Calculated properties

When the complex formed by Zn incorporated on the Al sublattice and C incorporated on the O sublattice in corundum (aluminum(III) oxide) (charge 0, spin 1/2, about C1 symmetry, nucleus: Al with 6 O at 1.83 to 1.98 Å, 2.89 Å from the atom with the most spin) is calculated with r²SCAN on HSE06 geometries (remark: this charge is never the stable one; the isotropic part lacks core polarization), the isotropic component of the aluminum-27 hyperfine interaction is 20.7 MHz and the ²⁷Al dipolar hyperfine coupling b (A<sub>∥</sub> = a<sub>iso</sub> + 2b) is 1.70 MHz.
We ran r²SCAN on HSE06 geometries on the complex formed by Mg incorporated on the Al sublattice and Be incorporated on the Al sublattice in wurtzite aluminium nitride (charge 0, spin 1, about C1 symmetry, nucleus: Al with 4 N at 1.83 to 1.89 Å, 1.89 Å from the atom with the most spin) (remark: the isotropic part lacks core polarization) and found that its isotropic component of the aluminum-27 hyperfine interaction is -13.4 MHz and its ²⁷Al dipolar hyperfine coupling b (A<sub>∥</sub> = a<sub>iso</sub> + 2b) is 0.26 MHz.